First-principles data

[r2SCAN+rVV10] AsMgPd3 (space group Pnma, No. 62): net moment = 0.0 μB per atom
[r2SCAN] AsFMnSr (space group P4/nmm, No. 129): shear modulus = 36 GPa, Young's modulus = 90 GPa
[r2SCAN+rVV10] Ca3Ga4O9 (space group Cmm2, No. 35): density = 4.28 g/cm³, energy above competing phases = 5 meV/atom, cohesive energy = 5.39 eV/atom
[r2SCAN+rVV10] Ag2LaSb2 (110) (space group P4/nmm, No. 129): surface energy = 0.6 J/m²
[r2SCAN+rVV10] PbS2Sn (space group Pmc21, No. 26): volume = 25 Å³ per atom
[r2SCAN] MnPd5S (space group P4/mmm): volume = 15 Å³ per atom
[evGW0 from r2SCAN] AgGaMg2Te4 (space group I-42m, No. 121): least direct gap by evGW0 = 2.66 eV
[r2SCAN] Zr3Pd4Ge4 (space group Immm): shear modulus = 74 GPa, Young's modulus = 193 GPa
[r2SCAN+rVV10] GeHf3N (space group Cmcm, No. 63): net moment = 0.0 μB per atom
[r2SCAN+rVV10] Cs2O4W (space group Pnma, No. 62): net moment = 0.0 μB per atom
[Boltzmann equation in the hybrid HSE06] As4Ga4HgSe (space group R3m, No. 160): share of the lattice thermal conductivity that is tunnelling between modes at 300 K by the Boltzmann equation in HSE06 = 1.94 %, ratio of the best direction's lattice thermal conductivity to the worst's at 300 K by the Boltzmann equation in HSE06 = 3.23, lattice thermal conductivity in its worst direction at 300 K by the Boltzmann equation in HSE06 = 2.31 W/(m K), mean width of the phonons, as a share of their frequency, at 300 K by the Boltzmann equation in HSE06 = 1.54 %, mean lattice thermal conductivity in HSE06 at 300 K = 5.74 W/(m K)
[r2SCAN+rVV10] Ge2Pr3Ru (space group Pnma, No. 62) (remark: 4f levels left out): calculated band gap = 0.0 eV
[r2SCAN] Ga2InSb3 (space group Cc, No. 9): density = 5.56 g/cm³, energy above competing phases = 9 meV/atom, cohesive energy = 2.85 eV/atom
[r2SCAN] LiLuTe2 (space group P3m1, No. 156): bulk modulus = 32 GPa
[r2SCAN] C3Ti2Zr2 (space group C2/m, No. 12): bulk modulus = 186 GPa
[PBEsol] InTi2Zn (space group P4/mmm, No. 123): energy of formation = -0.2 eV per atom